{"formula": "CsRbCd2P2", "sg": "P4mm", "case": "+1.6% biaxial strain in the (001) plane", "xc": "DFT-r2SCAN", "V/N [Å³/atom]": 29.5}
{"formula": "ScPtRhIn", "sg": "F-43m", "xc": "SCAN", "E_f [eV/atom]": -0.99}
{"formula": "LaPtAs", "sg": "I4₁md", "xc": "DFT-HSE06", "B_0 [GPa]": 115}
{"formula": "Ta₂PtPd", "sg": "Amm2", "xc": "EAM (force field)", "frequency of the lowest Γ-point optical mode (negative values denote imaginary frequencies) [cm-1]": -29.13}
{"formula": "BeZn₃Te₃S", "sg": "Cm", "xc": "DFT-PBEsol", "conduction-band effective mass [m_0]": 0.17}
{"formula": "Y₃Mg₂Al", "sg": "P4/mmm", "xc": "rev-vdW-DF2", "electronic density of states near the Fermi level (within about 0.2 eV) [states/eV per atom]": 0.925}
{"formula": "cubic perovskite LiTaO₃", "xc": "DD-RSH-CAM", "calculated bandgap [eV]": 4.75, "measured": "LiTaO3 (R3c): band gap = 4.7 eV"}
{"formula": "cubic CaHfF₆", "xc": "DFT (LDA)", "calculated minimum direct band gap [eV]": 7.367}
{"formula": "RbNaS", "sg": "P4/nmm", "case": "+1% [001] uniaxial strain", "xc": "DFT-PBEsol", "frequency of the lowest Γ-point optical mode (negative values denote imaginary frequencies) [cm-1]": 65.25, "lattice thermal conductivity at 300 K, averaged over x, y and z [W/m·K]": 1.477, "lattice thermal conductivity κ_⊥ (normal to c) at 300 K [W/m·K]": 1.608, "c-axis κ_lat at 300 K [W/m·K]": 1.214, "mean κ_lat of the monoisotopic crystal at T = 300 K [W/m·K]": 1.480}
{"formula": "CdGa₂O₄", "sg": "Fd-3m", "case": "in the ZnGa₂O₄ lattice", "xc": "PET-OMat-S (machine-learned potential)", "frequency of the lowest Γ-point optical mode (negative values denote imaginary frequencies) [cm-1]": 127.1}
{"formula": "LaInSe3", "sg": "Pnma", "xc": "PET-OMat-S+D3(BJ) (machine-learned potential)", "frequency of the lowest Γ-point optical mode (negative values denote imaginary frequencies) [cm-1]": 37.53}
{"formula": "KZrO₃", "sg": "C2/m", "xc": "DFT-r2SCAN", "static k value": 12.5}